With rev-vdW-DF2, we obtain for the band of the symmetric N-C stretch of CH2 bonded to C and N (mixed with the Si-N stretch of N bonded to two C and Si; C-C stretch of CH3 bonded to C; one mode per cell) at the reacting site after the step O-H* + SiMe3(NEt2) → O-SiMe2(NEt2)* + CH4 on OH-terminated α-cristobalite SiO2(101) with 4.9 single Si-OH groups per nm² (A_cell = 1.6 nm²) (remark: not checked against measurements; the product may have lower forms) an absolute IR intensity A per cell (E-field perpendicular to the surface) of 0.1 km/mol.
Calculations on the band of the rock of NH2 bonded to Si (3 modes per cell) at the reacting site before the step N-H* + SiMe3(NMe2) → N-SiMe3* + HNMe2 on (2×1)-reconstructed Si(100) surface with each dimer capped by one NH2 and one H and all NH2 on the same side of the row (A_cell = 1.2 nm²) with PBEsol (remark: not checked against measurements) yield an absolute IR intensity A per cell (E-field perpendicular to the surface) of 0.1 km/mol.